First-principles data

SiHI2 adsorbed on the Si-terminated Mo3Si(110) surface pre-covered by 5.9 O nm⁻² (1.35 nm² cell) was studied in RPBE//rev-vdW-DF2 (remark: the same calculation in rev-vdW-DF2 missed its lab check on clean surfaces; the layer rearranges into a higher form than its reference, and a lower one may exist; an adsorbed state may be short-lived), where its adsorption energy difference from the bare surface (positive if weaker) equals 0.42 eV.
Within ωB97X-D3(BJ), gaseous NiMe2(tmeda)⁺ (doublet, cation of: dimethyl(tetramethylethylenediamine)nickel) is found to have a minimum Ni–C distance between central atom and ligand of 1.897 Å, a longest Ni–C distance from the central atom to a ligand of 1.914 Å, a minimum Ni–N distance between central atom and ligand of 2.064 Å, a longest Ni–N distance from the central atom to a ligand of 2.074 Å, a C–Ni–C interatomic angle of 83 ° and a C-Ni-N bond angle (min.) of 101 °.
Within PBEsol on HSE06 geometries, an O vacancy with added F (charge -1; 0.8 Å into the amorphous SiO2 from the interface at the Si face (0001) of 4H-SiC; nearest its centre are F at 1.0 Å, Si at 1.6 Å and Si at 1.9 Å) in a stack of SiO2/4H-SiC structure with polar interfaces (remark: atoms' shifts narrowly missed their lab check; one small model of the interface; the passivant doesn't stay bonded at the defect) is found to have a defect-induced C 1s BE shift in the initial-state approximation (one atom, 3.3 Å from the defect center) of -0.75 eV, a defect-induced Si 2p BE shift in the initial-state approximation (one atom, 3.4 Å from the defect center) of -0.40 eV, a defect-induced O 1s BE shift in the initial-state approximation (one atom, 3.4 Å from the defect center) of -0.51 eV, a defect-induced C 1s BE shift in the initial-state approximation (one atom, 3.4 Å from the defect center) of -0.44 eV, a defect-induced Si 2p BE shift in the initial-state approximation (one atom, 3.8 Å from the defect center) of -0.82 eV and a defect-induced O 1s BE shift in the initial-state approximation (one atom, 4.1 Å from the defect center) of -0.36 eV.
Within HSE06 (relaxed in HSE06), an H-occupied O vacancy in amorphous Sn-Zn oxide with Sn:Zn = 1:2 (mean over sites, Fermi level at the conduction band minimum, against ½O2 and ½H2) (remark: a learned potential made the glass; not checked against measurements) is found to have a defect formation energy, q = +1 of 3.21 eV.